Task: estimate the RPBE//rev-vdW-DF2 result for the reaction SiH3CH3* → CH3* + SiH3* on Si-terminated PtSi(011) (axes b < a < c) precovered with 15.8 Si per nm² (surface cell area 1.58 nm²) (remark: the surface itself rearranges; the layer rearranges into a lower form than its reference; the search may have missed a lower arrangement of the layer).
Answer: reverse activation barrier from the separately adsorbed products 3.08 eV

Q: What does harmonic transition-state theory on RPBE//rev-vdW-DF2 give for the decomposition of adsorbed Ir(acac)3 to adsorbed Ir(acac)2 and adsorbed acetylacetonate on the iridium (211) surface precovered with 4.4 aluminum atoms per square nanometer (1.82 nm² cell, acac: acetylacetonate) (remark: DFT didn't follow the whole path; may be too fast, as any rise to the separated fragments isn't counted; the reactant is unbound in this method, so this means little)?
A: The log10 of the forward rate constant in s⁻¹ (200 °C) is 13.0, the log10 of the forward rate constant in s⁻¹ (300 °C) is 13.1 and the log10 of the forward rate constant in s⁻¹ (400 °C) is 13.1.

Task: estimate the RPBE + harmonic transition-state theory on rescaled r²SCAN geometries and vibrations result for migration of the oxygen interstitial in TaB2 in #191 (direction of maximum diffusivity, which lies in the (001) plane) (remark: not checked against measurements; the real crystal is probably full of vacancies, unlike this ideal one; a lower path may have been missed; most of the impurity would be trapped at vacancies, so a measured diffusivity would be lower).
Answer: log10 of the diffusivity in m²/s (100 °C) -18.0, log10 of the diffusivity in m²/s (400 °C) -13.0, log10 of the diffusivity in m²/s (800 °C) -10.7, activation energy of diffusion (Arrhenius slope at 400 °C) 0.83 eV and log10 of the diffusion prefactor D0 in m²/s (400 °C) -6.9

Task: estimate the PBE0-D3(BJ)//ωB97X-D3(BJ) result for the gas-phase dissociative electron attachment e⁻ + LaPhCl2 → LaCl2⁻ + Ph (remark: not checked against measurements).
Answer: thermochemical threshold energy at 0 K 2.14 eV

Task: estimate the rev-vdW-DF2 result for CH3CHI adsorbed on Mo(110) with an F precoverage of 10.7 nm⁻² (surface cell area 1.12 nm²) (remark: this method missed its lab check on clean surfaces; the layer rearranges into a higher form than its reference, and a lower one may exist; an adsorbed state may be short-lived; the layer has a lower arrangement that the search missed).
Answer: formation energy (against CH4(g), HI(g) and H2(g)) 0.90 eV

Q: What does ωB97X-D3(BJ) give for Cu(iPr-amd)(g) + Al(C2H5)3(g) → Cu(C2H5)(g) + Al(iPr-amd)(C2H5)2(g) (iPr-amd: N,N'-diisopropylacetamidinate)?
A: The Cu-C distance (new bond in the first product) is 1.92 Å, the Cu-C Mayer bond order (new bond in the first product) is 1.09, the Hirshfeld charge on the Cu in the first product is 0.26 e, the Al-N distance (new bond in the second product) is 1.94 Å, the Al-N Mayer bond order (new bond in the second product) is 1.33 and the Hirshfeld charge on the Al in the second product is 0.46 e.

Q: What does DFT-r2SCAN give for polar orthorhombic (Pca21) HfO2 with Sc on 9.38% of the cation sites and P on 9.38% of the cation sites (stress-free, one quasi-random Hf26Sc3P3O64 cell, uniform polarization reversal with oxygen crossing the cation planes, through Pbcm) (remark: not checked against measurements)?
A: The switching barrier is 164.7 meV per formula unit, the energy of the reversed state relative to the start, with the dopants left in place is 12.0 meV per formula unit and the spontaneous polarization (half the charge switched along c) is 77.0 μC/cm².

Q: What does r²SCAN ΔSCF on HSE06 geometries give for an N atom (bonded to 1 Al at 1.90 Å and 3 Ga at 1.95 to 1.97 Å; 3.9 Å from the defect's centre; 5.9 Å into the Al0.25Ga0.75N from the interface at the N face (000-1) of Al0.25Ga0.75N) at interstitial H (charge -1; 4.5 Å into the Al0.25Ga0.75N from the interface at the N face (000-1) of Al0.25Ga0.75N) in a stack of SiO2/Al0.25Ga0.75N (polar faces) (remark: atoms' shifts narrowly missed their lab check; one small model of the interface)?
A: The core-level N 1s binding-energy shift (relative to the same atom without the defect) is -0.30 eV.

Task: estimate the DFT-HSE06 result for the Hf_Ga–N_O pair in monoclinic Ga2O3 (lowest-energy configuration for each charge state) (remark: the pair may not be bound; not checked against measurements).
Answer: relaxation volume (charge +2, Fermi level at the valence band top) 11.0 Å³, relaxation volume (charge +2, Fermi level at the conduction band bottom) 25.8 Å³, slope of the formation energy with tensile biaxial strain in the (001) plane (charge +2, Fermi level at the valence band top) -339 meV/% and slope of the formation energy with tensile strain under uniaxial stress along [100] (charge +2, Fermi level at the valence band top) -132 meV/%

Task: estimate the rev-vdW-DF2 result for CH4* → CH3* + H* on Al/Ru-terminated RuAl(110).
Answer: C-H distance in the transition state (breaking bond) 1.55 Å, magnitude of the transition state's imaginary frequency (rigid slab) 971 cm-1, net Bader charge on the adsorbate in the transition state -0.18 e and zero-point correction to the forward barrier -0.12 eV

Q: What does DFT-HSE06 give for a vacancy of Ge next to interstitial F in diamond-cubic Ge in Fd-3m (at the measured lattice, charge -1, spin 1, about Cs symmetry, nucleus: Ge with 4 Ge at 2.45 to 2.48 Å, 6.68 Å from the atom with the most spin, mean of 2 alike) (remark: the ground state is unsure; probably depends on the cell's size; the isotropic part lacks core polarization)?
A: The principal ⁷³Ge hyperfine value (smallest in size) is -7.15 MHz, the principal ⁷³Ge hyperfine value (middle in size) is -7.39 MHz and the principal ⁷³Ge hyperfine value (largest in size) is -8.91 MHz.

Task: estimate the DFT-HSE06 result for the Li_Ga–Si_Ga pair in GaN (charge +1, spin 1, about C1 symmetry, nucleus: Ga with 4 N at 1.93 to 1.95 Å, 1.95 Å from the atom with the most spin).
Answer: quadrupole coupling eQVzz/h of ⁶⁹Ga 13.5 MHz, field-gradient asymmetry η 0.34, net spin on the atom (in its Voronoi cell) -0.005 electrons, net s spin on the atom (in its PAW sphere) -0.006 electrons, net p spin on the atom (in its PAW sphere) -0.009 electrons and net d spin on the atom (in its PAW sphere) 0.009 electrons

Task: estimate the r²SCAN with a full core hole result for an O atom (neighbours Ga at 1.87 Å (which has 5 O), In at 2.09 Å (5 O), In at 2.12 Å (5 O); 2.28 Å from the defect) at an O vacancy (charge +2; the missing O was bonded to 2 In and 2 Ga; nearest metals Ga at 2.0 Å, Ga at 2.1 Å, In at 2.4 Å, In at 2.5 Å and Ga at 3.2 Å) in amorphous indium-gallium oxide (1:1 In:Ga) (remark: such values missed their lab check; a learned potential made the glass).
Answer: shift of the onset of the O K-edge absorption (relative to the same atom without the defect) 0.39 eV and shift of the centroid of the O K-edge absorption (relative to the same atom without the defect) -0.08 eV

Q: What does ωB97M-V/SMD//B3LYP-D4 with 12 explicit outer waters give for the acid dissociation [Bi(C6H5O7)(H2O)4] ⇌ [Bi(C6H4O7)(H2O)3]⁻ + H2O + H⁺ in aqueous solution (ligand, in any protonation state: citrate) (remark: this method missed its lab check; the method's mean absolute error on like measurements is 1.6 log units)?
A: The pKa at 25 °C is 4.5 and the standard Gibbs energy of reaction at 25 °C is 25.7 kJ/mol.

Q: What does ωB97M-V//ωB97X-D3(BJ) give for the gas-phase dissociative electron attachment e⁻ + BMe2(acac) → BMe(acac) + CH3⁻ (acac: acetylacetonato) (remark: not checked against measurements)?
A: The thermochemical threshold energy at 0 K is 2.25 eV.

Q: What does r²SCAN+rVV10 give for the reaction Hf-O + H2S → Hf-SH + H-O of one molecule with one Hf-O bond in amorphous HfSiO4 (at one 2.09 Å bond picked for a low transition state, with the attacked Hf bonded to 6 O, and the leaving O to 3 Hf at angles of 97° and 151° to the bond) (remark: a learned potential made the glass)?
A: The zero-point correction to the energy of the molecule beside the bond before it reacts (relative to the free gas and the empty glass) is 0.10 eV.